Calculated properties

Q: What does r2SCAN+rVV10 give for a loss peak (mostly the O-H stretch of weakly hydrogen-bonded OH bonded to Si; the higher in wavenumber of 2 such) in the infrared difference spectrum (after less before, reacting groups only, field normal to the surface, 20 cm-1 line width) of the step O-H* + Si(nPr)(OMe)3 → O-Si(OMe)3* + C3H8 on hydroxylated α-cristobalite SiO₂(101) (single silanols, 4.9 OH/nm²) (1.6 nm² per periodic cell) (remark: such values missed their lab check in r2SCAN+rVV10; the product may have lower forms)?
A: The harmonic wavenumber is 3773 cm-1.